{"compound": "InGaZnO4 with an amorphous structure", "system": "O atom (bonded to 2 Ga and 1 Zn; 3.30 Å from the defect) at interstitial H (charge -1; as H on metal; nearest metals Zn at 1.6 Å, In at 2.1 Å, Zn at 2.8 Å, In at 3.0 Å and Ga at 3.3 Å)", "method": "LAK on r²SCAN geometries", "remark": "such values missed their lab check; a learned potential made the glass; usually not the lowest form at this charge; the sign means little, as η is near 1", "nuclear quadrupole coupling constant C_Q of ¹⁷O [MHz]": -4.75}
{"compound": "indium zinc oxide (amorphous, 1 In per 2 Zn)", "system": "O atom (bonded to 1 In and 3 Zn; 3.33 Å from the defect) at an O vacancy holding one H (charge +1; as H on metal; the missing O was bonded to 3 In and 1 Zn; nearest metals Zn at 2.1 Å, In at 2.1 Å, In at 2.6 Å, In at 3.1 Å and In at 3.2 Å)", "method": "LAK on r²SCAN geometries", "remark": "such values missed their lab check; a learned potential made the glass", "nuclear quadrupole coupling constant C_Q of ¹⁷O [MHz]": -2.19}
{"compound": "amorphous Ga2O3", "system": "O atom (bonded to 3 Ga; 2.70 Å from the defect) at interstitial H (charge -1; as a hydroxyl; nearest metals Ga at 2.4 Å, Ga at 2.7 Å, Ga at 2.8 Å, Ga at 2.9 Å and Ga at 3.1 Å)", "method": "r2SCAN meta-GGA", "remark": "such values missed their lab check; a learned potential made the glass; metals trap two of the electrons, and in HSE06 such forms are almost never as stable as charge +1", "nuclear quadrupole coupling constant C_Q of ¹⁷O [MHz]": 5.84, "EFG tensor asymmetry": 0.32}
{"compound": "amorphous 1:1:2 indium-gallium-zinc oxide", "system": "O atom (bonded to 1 Ga and 3 Zn at 1.87 to 2.09 Å), defect-free, quenched sample 5", "method": "HSE06 on r²SCAN geometries", "remark": "such values missed their lab check; a learned potential made the glass", "nuclear quadrupole coupling constant C_Q of ¹⁷O [MHz]": 2.69}
{"compound": "amorphous 4:2:3 indium-gallium-zinc oxide", "system": "O atom (bonded to 2 In and 2 Ga; to 2 In and 1 Ga without the defect; 3.41 Å from the defect) at an O vacancy (charge 0; the missing O was bonded to 1 In, 1 Ga and 1 Zn; nearest metals Ga at 1.5 Å, In at 1.7 Å, Zn at 2.3 Å, In at 3.2 Å and Zn at 3.4 Å)", "method": "r2SCAN meta-GGA", "remark": "such values missed their lab check; a learned potential made the glass", "nuclear quadrupole coupling constant C_Q of ¹⁷O [MHz]": 2.32, "EFG tensor asymmetry": 0.61}
{"compound": "amorphous 2:1:1 indium-gallium-zinc oxide", "system": "O atom (bonded to 3 In and 1 Ga; 3.07 Å from the defect) at interstitial H (charge +1; as a hydroxyl; nearest metals Zn at 2.4 Å, Ga at 2.5 Å, In at 2.7 Å, Zn at 2.8 Å and Ga at 3.1 Å)", "method": "LAK on r²SCAN geometries", "remark": "such values missed their lab check; a learned potential made the glass", "nuclear quadrupole coupling constant C_Q of ¹⁷O [MHz]": 3.14}
{"compound": "indium zinc oxide (amorphous, 1 In per 1 Zn)", "system": "O atom (bonded to 2 In and 2 Zn at 1.98 to 2.38 Å), defect-free, quenched sample 3", "method": "LAK on r²SCAN geometries", "remark": "such values missed their lab check; a learned potential made the glass", "nuclear quadrupole coupling constant C_Q of ¹⁷O [MHz]": 1.71}
{"compound": "gallium zinc oxide (amorphous, 1 Ga per 2 Zn)", "system": "O atom (neighbours Ga at 1.82 Å (which has 4 O), Zn at 1.92 Å (4 O), Zn at 1.93 Å (4 O); 2.99 Å from the defect) at an O vacancy (charge 0; the missing O was bonded to 4 Zn; nearest metals Zn at 1.5 Å, Zn at 1.5 Å, Zn at 1.8 Å, Ga at 2.9 Å and Zn at 3.0 Å)", "method": "HSE06 on r²SCAN geometries", "remark": "such values missed their lab check; a learned potential made the glass", "nuclear quadrupole coupling constant C_Q of ¹⁷O [MHz]": 4.47, "EFG tensor asymmetry": 0.74}
{"compound": "amorphous 1:3:6 indium-gallium-zinc oxide", "system": "O atom (bonded to 4 Zn; 3.27 Å from the defect) at an O vacancy (charge +2; the missing O was bonded to 1 In, 2 Ga and 1 Zn; nearest metals Zn at 2.3 Å, In at 2.6 Å, Ga at 2.8 Å, Ga at 2.9 Å and Ga at 3.1 Å)", "method": "HSE06 on r²SCAN geometries", "remark": "such values missed their lab check; a learned potential made the glass; the sign means little, as η is near 1", "nuclear quadrupole coupling constant C_Q of ¹⁷O [MHz]": -1.51}
{"compound": "amorphous In-Zn oxide (In:Zn = 1:3)", "system": "O atom (bonded to 1 In and 3 Zn; to 1 In and 2 Zn without the defect; 3.77 Å from the defect) at interstitial H (charge -1; as a hydroxyl; nearest metals Zn at 2.4 Å, Zn at 2.4 Å, In at 2.5 Å, In at 2.6 Å and Zn at 3.4 Å)", "method": "r2SCAN meta-GGA", "remark": "such values missed their lab check; a learned potential made the glass; it may ionize in a larger cell; metals trap two of the electrons, and in HSE06 such forms are almost never as stable as charge +1", "nuclear quadrupole coupling constant C_Q of ¹⁷O [MHz]": -2.09, "EFG tensor asymmetry": 0.88}
{"compound": "amorphous 2:3:1 indium-gallium-zinc oxide", "system": "O atom (bonded to 1 In, 2 Ga and 1 Zn at 1.87 to 2.09 Å), defect-free, quenched sample 2", "method": "r2SCAN meta-GGA", "remark": "such values missed their lab check; a learned potential made the glass", "nuclear quadrupole coupling constant C_Q of ¹⁷O [MHz]": 2.05, "EFG tensor asymmetry": 0.71}
{"compound": "amorphous 1:3:2 indium-gallium-zinc oxide", "system": "O atom (bonded to 2 Ga and 1 Zn; 2.88 Å from the defect) at interstitial H (charge -1; as H on metal; nearest metals Zn at 1.6 Å, In at 2.1 Å, Ga at 2.4 Å, Ga at 3.1 Å and Ga at 3.2 Å)", "method": "LAK on r²SCAN geometries", "remark": "such values missed their lab check; a learned potential made the glass; usually not the lowest form at this charge; includes a lasting rearrangement of the glass", "nuclear quadrupole coupling constant C_Q of ¹⁷O [MHz]": 4.86}
{"compound": "amorphous In-Ga oxide (In:Ga = 1:2)", "system": "O atom (bonded to 2 In and 1 Ga; 3.68 Å from the defect) at an O vacancy (charge 0; the missing O was bonded to 1 In and 2 Ga; nearest metals Ga at 1.4 Å, Ga at 2.0 Å, In at 2.1 Å, Ga at 3.4 Å and Ga at 3.4 Å)", "method": "HSE06 on r²SCAN geometries", "remark": "such values missed their lab check; a learned potential made the glass", "nuclear quadrupole coupling constant C_Q of ¹⁷O [MHz]": 6.64}
{"compound": "amorphous 3:1:2 indium-gallium-zinc oxide", "system": "O atom (bonded to 1 In and 3 Zn; 2.54 Å from the defect) at interstitial H (charge -1; as H on metal; nearest metals Zn at 1.6 Å, In at 2.1 Å, Zn at 2.6 Å, Zn at 2.7 Å and Zn at 3.1 Å)", "method": "HSE06 on r²SCAN geometries", "remark": "such values missed their lab check; a learned potential made the glass; usually not the lowest form at this charge", "nuclear quadrupole coupling constant C_Q of ¹⁷O [MHz]": -1.85}
{"compound": "amorphous 2:2:1 indium-gallium-zinc oxide", "system": "O atom (bonded to 1 In, 1 Ga and 2 Zn at 1.87 to 2.47 Å), defect-free, quenched sample 4", "method": "r2SCAN meta-GGA", "remark": "such values missed their lab check; a learned potential made the glass", "nuclear quadrupole coupling constant C_Q of ¹⁷O [MHz]": 3.83, "EFG tensor asymmetry": 0.72}
{"compound": "amorphous In-Ga oxide (In:Ga = 3:1)", "system": "O atom (bonded to 1 In and 3 Ga at 1.90 to 2.50 Å), defect-free, quenched sample 2", "method": "r²SCAN with semicore states", "remark": "such values missed their lab check; a learned potential made the glass", "nuclear quadrupole coupling constant C_Q of ¹⁷O [MHz]": 4.49}